r²SCAN predicts that an unsupported Ø 0.42 nm nanowire with [100] axial orientation, made of orthorhombic TiSi (Pnma, No. 62) (6 atoms per repeat, as Ti3Si3) (remark: partly reconstructed from the ideal cut; magnetic here, unlike the bulk, perhaps spuriously) has a max. site magnetic moment of 0.87 Bohr magnetons, a minimum atomic magnetic moment m_min (negative when opposite to the largest moment) of -0.10 Bohr magnetons and a sum of local magnetic moments per 6-atom cell of 1.80 Bohr magnetons. LC-ωPBE-D3(BJ)/SMD//B3LYP-D4 gives the aqueous cleavage of the Ge-Si bond of GeH(SiH3)F-SiH3 (a cluster model of SiGe) by water (3 further explicit waters, in pure water, associative path) (remark: this method missed its lab check; ωB97M-V's barriers for Ge and SiGe are far above those from measured etch rates) a Gibbs energy of activation at 25 °C taken as the largest increase from the reactants or any preceding minimum of 169.7 kJ/mol and a log₁₀(k_TST/s⁻¹) per bond (pure H₂O, 25 °C) of -16.9. harmonic transition-state theory on r2SCAN+rVV10//rev-vdW-DF2 gives the surface step AlI₃* + ScI₃* → AlI₄* + ScI₂* on the Al/Sc-terminated (111) face of Al₃Sc (remark: the same calculation in rev-vdW-DF2 missed its lab check on barriers; the barrier may be too low, as DFT didn't follow the whole path; only an estimate, as no saddle converged) a log₁₀(k1/s⁻¹), forward step, per site with θ = 1 for each adsorbed reactant, T = 200 °C of -5.4, a log₁₀(k1/s⁻¹), forward step, per site with θ = 1 for each adsorbed reactant, T = 300 °C of -2.1 and a log₁₀(k1/s⁻¹), forward step, per site with θ = 1 for each adsorbed reactant, T = 400 °C of 0.1. HSE06 on r2SCAN geometries gives a Zn atom (bonded to 4 O at 1.94 to 2.10 Å) in amorphous oxide with a metal composition of In:Ga:Zn = 5:1:3 (defect-free, quenched sample 2) (remark: such values missed their lab check; a learned potential made the glass) a ⁶⁷Zn NQCC (C_Q) of 14.8 MHz. HSE predicts that the point defect Ir(Si) in diamond cubic Si (Fd3̄m, No. 227) (with the pure elements as reservoirs) (remark: not converged with the cell's size; a hybrid suits this metal reservoir poorly; not checked against measurements) has an E_f(q = -1, EF = E_VBM) of 1.58 eV. r2SCAN-D4//ωB97X-D3(BJ) predicts that the homogeneous gas-phase protolytic reaction between TiI₄ and N₂H₄ producing Ti(NH₂NH)I₃ and HI (remark: the same calculation in ωB97M-V missed its lab check on activation energies) has an enthalpy change at 298 K from the separated reactants to the singlet activated complex of step 1 of 2 of -33.4 kJ/mol. CCSD(T)//ωB97X-D3(BJ) gives H⁻ production by DEA to gas-phase TaH₂F₃ with TaHF₃ as the neutral fragment (remark: not checked against measurements) a 0 K thermochemical threshold energy of 2.11 eV. scalar-relativistic r2SCAN gives a pair of neutral Si and Ag atoms in vacuum (lowest electronic state found, spin-unrestricted) a number of unpaired electrons (nα − nβ) at r = 0.2 Å of 1, a number of unpaired electrons (nα − nβ) at r = 0.25 Å of 1, a number of unpaired electrons (nα − nβ) at r = 0.3 Å of 1, a number of unpaired electrons (nα − nβ) at r = 0.35 Å of 1, a number of unpaired electrons (nα − nβ) at r = 0.4 Å of 1 and a number of unpaired electrons (nα − nβ) at r = 0.45 Å of 1. HSE gives a vacancy of Sr in tetragonal SrTiO3 (I4/mcm) (charge -1, spin 1/2, about C1 symmetry, nucleus: O with 2 Ti at 1.88 to 2.07 Å and 2 Sr at 2.65 to 2.71 Å, 2.74 Å from the atom with the most spin, mean of 2 alike) (remark: this charge is never the stable one; some of the distortion may be the host's own; the sign means little, as η is near 1) an electric quadrupole interaction constant eQV_zz/h of O-17 of -1.14 MHz and an asymmetry parameter η of 0.91. rev-vdW-DF2//r2SCAN+rVV10 gives the ligand transfer F* + SiHCl(CH3)2 → Cl* + SiHF(CH3)2, which hands Cl to a top In atom (originally bonded to 3 O and 3 F) on fluorinated (111) facet of bixbyite In₂O₃ carrying 3.4 F per square nanometre (1.78 nm² cell) (remark: r2SCAN+rVV10 missed its lab check on barriers) an intrinsic barrier from the adsorbed state of 0.80 eV, a TS energy relative to separated reactants of 0.43 eV, a reverse barrier from the adsorbed products of 1.60 eV and an effective barrier including desorption, defined as the largest rise from any state to a later state of 0.80 eV. r2SCAN+rVV10//rev-vdW-DF2 gives NH₃ on HfN(100) with mixed Hf/N termination (1.03 nm² cell) (remark: not checked against measurements; the program warned about an electronic state) an average E_ads at 6.8 adsorbates/nm², negative for exothermic adsorption of -1.10 eV, an average E_ads at 7.8 adsorbates/nm², negative for exothermic adsorption of -1.06 eV, an average E_ads at 8.8 adsorbates/nm², negative for exothermic adsorption of -0.98 eV and an average E_ads at 9.7 adsorbates/nm², negative for exothermic adsorption of -0.90 eV. r2SCAN ΔSCF on r2SCAN+rVV10 geometries predicts that a Zr atom (in Cl2H2NZr; bonded to N and 2 Cl, and to 4 N of the surface) of the adsorbed product of the step N-ZrCl3* + NH3 → N-ZrCl2(NH2)* + HCl (earlier: ZrCl4 binds at N-H and loses Cl as HCl) on β-Si3N4(0001) with 6.0 NH2 and 6.0 NH per nm² (coverage 0.67 per nm²) (remark: not checked against measurements; the product may have lower forms; less sure for a transition metal in a compound) has a zirconium 3d5/2 core-electron binding energy shift (ΔCEBE) from Zr bonded to 4 Cl in gaseous ZrCl₄ of -4.38 eV, an initial-state component of the Zr 3d5/2 binding energy shift with respect to Zr coordinated by 4 Cl atoms in gaseous ZrCl₄ of -3.05 eV and a final-state component ΔE_final of the Zr 3d5/2 shift from Zr bonded to 4 Cl in ZrCl₄ gas of -1.33 eV. r2SCAN+rVV10 on rev-vdW-DF2 geometries gives single Cr atom on freestanding pristine monolayer NbS₂ in the 1H phase (remark: not checked against measurements; assumes that the spin changes freely; noisy, as this method makes the sheet falsely magnetic) an activation energy for penetration of the sheet from the site where it lands of 3.55 eV. ωB97M-V/SMD//B3LYP-D4 predicts that the first transition state in the aqueous cleavage of the Si-O bond of Si(CH3)3-OSiH3 (a cluster model of a low-k organosilicate) by OH⁻ with N(CH3)4⁺ (3 further explicit waters, etchant at 1 mol/L, its parts already together, associative path; at this point: Si-O forms) has a bond order (Wiberg) of the Si–O linkage to the departing fragment of 0.57, an IAO partial charge of the central Si of 1.52 e, an IAO partial charge of the leaving oxygen atom of -1.03 e and a Wiberg index for the partially formed Si-O bond of 0.20. r2SCAN+rVV10 gives EtSH adsorbed on hydroxylated monoclinic HfO2(-111), with 2.3 terminal OH and 2.3 bridging OH per nm² (coverage 0.76 per nm², intact) a distortion energy of the surface on adsorption of 0.17 eV, an adsorbate distortion energy of 0.04 eV, an interaction energy between the distorted adsorbate and distorted surface of -1.33 eV and a non-local dispersion part of the adsorption energy of -0.34 eV. rev-vdW-DF2 predicts that the reaction 3 MoO2Br2(g) + 4 SiHCl3(g) + 4 H2(g) → MoSi2(s) + 2 MoOBr3(g) + 2 SiCl4(g) + 4 HCl(g) + 4 H2O(g) (remark: this method missed its lab check, putting depositions too far uphill) has an electronic reaction energy ΔEr of 2.07 eV, a free energy of reaction, ΔGr, at 200 °C and a partial pressure of 1 bar for each gas of 1.88 eV, a free energy of reaction, ΔGr, at 300 °C and a partial pressure of 1 bar for each gas of 1.70 eV and a free energy of reaction, ΔGr, at 400 °C and a partial pressure of 1 bar for each gas of 1.54 eV. rev-vdW-DF2 on r2SCAN+rVV10 geometries gives the reaction Si-CH3 + CH3OH → Si-OCH3 + CH4 of one molecule with one Si-CH3 bond in methyl-terminated OSG (SiCOH) with Me/Si ≈ 0.67 (Si₂₇C₁₈O₄₅H₅₄ cell) (at one 1.84 Å bond picked for a low transition state and for a low product, with the attacked Si bonded to 3 O and 1 C, and the leaving C to 3 H and 1 Si at angles of 109°, 112° and 112° to the bond) (remark: barely checked against measurements; the glass is a bond-switching model; probably about 0.2 eV too low, to judge by coupled cluster on molecules) an energy of the activated complex relative to the free gas and the bare glass of 1.41 eV and a barrier to reaction from the molecule's energetically most favourable state beside the bond of 1.97 eV. transition-state theory on HSE06-D3(BJ)//r2SCAN+rVV10 predicts that the reaction Ru(EtCp)2 → Ru(EtCp)* + EtCp* (Ru(EtCp)2 = bis(ethylcyclopentadienyl)ruthenium) on amorphous TiO₂ surface bearing 4.1 OH groups per nm² (1.46 nm² cell, gas at 10 Pa) (remark: r2SCAN+rVV10 missed its lab check on sticking probabilities; a higher saddle may lie on the way; one patch of a glass that a learned potential made; the saddle covers only part of the step; the saddle may be that of another motion; with estimated vibrations) has a log10 of the first-order rate constant for reaction of the adsorbed species, in s⁻¹, at 250 °C of -20.6. r2SCAN+rVV10 + SOC predicts that Cl on S's site in free-standing monolayer 1T-HfS2 (remark: a shallow level, mostly set by the cell's size; depends on the cell's size; such values missed their lab check) has a transition level ε(0/+) measured from the VBM of 1.33 eV, a transition level ε(0/+) measured down from the CBM of 0.23 eV and a Fermi-level position of the +1/0 charge-state transition, with the vacuum level as zero of -5.31 eV. optB88-vdW//rev-vdW-DF2 predicts that the reaction NiCp(NO)(g) + 2 SiH3Cl(g) → NiSi2(s) + 5/2 C2H2(g) + 2 H2(g) + NO(g) + 2 HCl(g) (remark: this method missed its lab check, putting depositions too far uphill) has an electronic reaction energy ΔEr of 6.50 eV, a free energy of reaction, ΔGr, at 200 °C and a partial pressure of 1 bar for each gas of 3.18 eV, a free energy of reaction, ΔGr, at 300 °C and a partial pressure of 1 bar for each gas of 2.56 eV and a free energy of reaction, ΔGr, at 400 °C and a partial pressure of 1 bar for each gas of 1.93 eV. DD-RSH-CAM predicts that the point defect Cu(Si) in alpha-quartz SiO₂ (remark: this method missed its lab check) has a lowest charge state that is stable of -2 e. GGA-PBEsol predicts that the band of the C-H stretch of CH3 bonded to N (the 3rd highest in wavenumber of 3 such; 2 modes per cell) at the reacting site after the step N-H* + Hf(NEtMe)4 → N-Hf(NEtMe)3* + HNEtMe on AlN(10-10), with one NH2 on each top Al and one H on each top N (0.9 nm² cell) (remark: the product may have lower forms) has a ⟨d⟩ of the stretching bonds of 1.117 Å. LAK on r2SCAN geometries predicts that a Zn atom (bonded to 4 O at 1.89 to 2.07 Å) in amorphous oxide with a metal composition of In:Ga:Zn = 2:1:1 (defect-free, quenched sample 2) (remark: such values missed their lab check; a learned potential made the glass) has a ⁶⁷Zn NQCC (C_Q) of -14.9 MHz. RPBE + harmonic transition-state theory on rescaled rev-vdW-DF2 geometries and vibrations predicts that out-diffusion of nitrogen at the (0001) face of ruthenium (1.7 N atoms/nm², from its most stable site 2.15 to 4.3 Å deep to that up to 2.15 Å deep) has a log₁₀(k/s⁻¹) at 200 °C of -3.4, a log₁₀(k/s⁻¹) at 300 °C of -0.6 and a log₁₀(k/s⁻¹) at 400 °C of 1.4. r2SCAN-D4//PBE0-D3(BJ) predicts that the gas-phase reaction Ti(NH2)(NMe2)3 → Ti(NH2)(NMe2)2 + NMe2 (remark: not checked against measurements) has a bond dissociation enthalpy, ΔH_298 of 318.5 kJ/mol. RPBE at r2SCAN's lattice gives the (Hᵢ–Cd(Ga)) defect complex in 3C-GaP (charge 0, C3v symmetry, local vibrational mode: the highest of 4, mainly a stretch of P-H) a harmonic frequency calculated in the 64-atom host supercell with one k-point of 2506 1/cm. HSE06 (relaxed in HSE06) predicts that N on O's site in amorphous Ga-Zn oxide (Ga:Zn = 5:1) (at an O site originally bonded to Ga at 1.82 Å, Ga at 1.84 Å, Ga at 1.95 Å, Fermi level at the conduction band minimum, against ½N2 and ½O2) (remark: a learned potential made the glass; not checked against measurements, and a related check on crystals missed; one site in one model; may include the glass's own relaxation; includes a lasting rearrangement of the glass) has a ΔEf (charge +1) of 4.94 eV. rev-vdW-DF2//r2SCAN+rVV10 predicts that the reaction [C4H7O]* + Mo(cht)(CO)3 → [C4H7O]Mo(cht)(CO)2* + CO (Mo(cht)(CO)3 = tricarbonyl(cycloheptatriene)molybdenum) at a full inhibitor layer of butanal (bound by butanal → C4H7O* + ½ H2; 5.6 per nm²) on bare TiN(100) (1.78 nm² cell) (remark: not checked against measurements; a spectator ligand has slipped on or left its metal) has a TS energy relative to separated reactants of 2.80 eV, an E(adsorbed products) − E(separated reactants) of 2.28 eV and a reaction energy from the separated reactants to the separated products of 2.33 eV. RPBE//r2SCAN+rVV10 predicts that the reaction H2O(g) → O(surface) + H2(g) on Cu(110) + 16.7 O/nm² (adsorbed on the bare surface) (0.72 nm² cell) (remark: r2SCAN+rVV10 missed its lab check; a rebuilt layer, which a real surface needn't reach; r2SCAN+rVV10's magnetism here may be an artefact) has an average ΔE of reaction over the coverage range from zero to the present coverage of 1.36 eV. r2SCAN-D4/SMD//B3LYP-D4 with no outer waters gives the aqueous equilibrium [Cd(H2O)7]²⁺ + C3H4N2 ⇌ [Cd(C3H4N2)(H2O)5]²⁺ + 2 H2O (ligand, in any protonation state: imidazole) (remark: the same calculation in ωB97M-V/SMD missed its lab check; the method's mean absolute error on like measurements is 8.8 log units) a binding constant expressed as log10 K at 25 °C of 4.0. ωB97X-D3(BJ) predicts that gaseous RuI2(CO)⁺ (doublet, cation of: carbonyldiiodoruthenium) (remark: a ground state's spin is unsure) has a central atom–ligand distance d(Ru–I) of 2.436 Å, a Ru-C internuclear distance of 1.836 Å, a C–Ru–I angle of 93 ° and an angle I-Ru-I of 104 °. ωB97X-D3(BJ) gives gaseous SO2I2⁺ (doublet, in loosely held pieces, cation of: diiododioxosulfur) a ZPE correction of 0.239 eV, a lowest normal-mode frequency (harmonic) of 25 1/cm and a highest harmonic vibrational frequency of 1406 1/cm.